First-principles data

Task: estimate the B3LYP-D4/C-PCM result for the first activated complex formed as HCl splits the aluminum–arsenic bond of AlCl₂(H₂O)-AsH₂ (a cluster mimicking AlAs) in aqueous solution (3 further explicit waters, etchant at 1 mol/L, its parts already together, a path on which the metal first binds the new group; at this point: H transfer).
Answer: interatomic distance r(Al-As) for the bond to the departing group 2.449 Å and imaginary frequency (absolute value) 1072 1/cm

Q: What does B3LYP-D4/C-PCM give for the second transition state of Al-As bond rupture in the wet etching of AlAs by aqueous OH⁻ (cluster model Al(OH)₂(H₂O)-AsH₂) (3 further explicit waters, etchant at 1 mol/L, hydrolysis; at this point: H transfer)?
A: The interatomic distance r(Al-As) for the bond to the departing group is 4.141 Å and the imaginary frequency (absolute value) is 1096 1/cm.

Task: estimate the B3LYP-D4/C-PCM result for the third transition state for Al–As bond cleavage in Al(OH)₂(H₂O)-AsH₂ (AlAs cluster model) by HF in water (3 further explicit waters, etchant at 1 mol/L, a path on which the metal first binds the new group; at this point: Al-As breaks).
Answer: interatomic distance r(Al-As) for the bond to the departing group 2.803 Å and imaginary frequency (absolute value) 58 1/cm